First-principles data

r2SCAN gives Na2BiNbO6 (Fm-3m) a density of 5.634 g/cm3, a mean nearest-neighbor separation of 2.151 angstrom, a unit-cell parameter a of 8.058 angstrom and an average bond length from Na to its 12 closest atoms of 2.849 angstrom.

GFN1-xTB (tight binding) gives ordered In0.6Al0.4P (#44) a Debye temperature from elastic constants of 323.7 K.

revPBE+D3(BJ) gives a film, in (11-20) orientation, of ordered Cs0.5Rb0.5I (about 11 Å thick ({110} on the underlying cubic axes), with K for the outermost Rb) a conduction band minimum below the vacuum level of 1.59 eV.

HSE06@PBE gives the (110) SSeSn surface (#74) (8.1 Å film) a valence band maximum below the vacuum level of 6.42 eV.

LDA gives SnGeSe2 (Pmn21) a volume of 24.0 Å^3/atom.

PBE gives the point defect S_P in B3 AlP (1 in 27) an energy of substitution of 0.28 eV.

PBEsol predicts that the point defect Nb_Zr (site 1 of 2) in GeHfO8Zr2 (#6) (1 in 4) (remark: doubtful) has a maximum spin magnetic moment on a single atom of 0.317 Bohr magnetons.

PBE gives a neutral N vacancy (site 2 of 3) in Hf5N5O2 (C2/m) (36-atom cell) an average nearest-neighbor outward relaxation at the defect site of 0.093 angstrom and a displacement d_max of the most displaced host atom of 0.123 angstrom.

PBE gives the (111) surface of Nb (Im-3m) (7.6 Å film) (remark: doubtful: it includes the strain energy of another functional's geometry) an E_surf of 2.40 J/m^2. Experimentally, Nb (Im-3m) has a mean surface energy of 2.1 J/m² (high temperature, near melting point).

r2SCAN gives rock-salt NaCl (Fm-3m) a unit-cell parameter a of 5.596 angstrom, a density of 2.215 g/cm3, a mean nearest-neighbor separation of 2.798 angstrom and an average bond length from Na to its 6 closest atoms of 2.798 angstrom. Experiment gives it a = 5.628 Å (rock salt, native rock salt, trace KCl) and a density of 2.163 g/cm³ (halite, at STP).

PBEsol predicts that Cr2N5Ti3 (#12) has a volume of 9.0 Å^3/atom.

PET-OMAD-S (machine-learned potential) predicts that InGa2AlAsN3 (Cm) has a volume of 16.2 Å^3/atom.

PBEsol predicts that the point defect Si_B (site 2 of 8) in B12C2Ge (#8) (1 in 24) has a unit-cell parameter a of 9.096 angstrom, a cell parameter along the b axis of 5.747 angstrom, a lattice parameter c of 5.656 angstrom, an average distance from the dopant site to its 6 nearest neighbors of 2.119 angstrom and a change in average atomic volume of 3.004 %.

HSE06@PBE predicts that the (110) surface of diamond cubic Si (Fd-3m) (15.5 Å film, hydrogen-capped) has a valence band maximum below the vacuum level of 5.00 eV.

LDA predicts that 2H-CSi has a unit-cell parameter a of 3.056 angstrom, a lattice parameter c of 5.016 angstrom, a density of 3.282 g/cm3, a mean nearest-neighbor separation of 1.871 angstrom and an average bond length from C to its 4 closest atoms of 1.875 angstrom. Experimentally, it has a = 3.076, c = 5.048 Å (wurtzite, 298 K) and a density of 3.2 g/cm³ (2H wurtzite, single crystal, X-ray density, X-ray diffraction).

MACE-MPA-0 (machine-learned potential) predicts that ordered In0.5Ga0.5Bi (#115) has an enthalpy of formation of 0.02 eV atom⁻¹.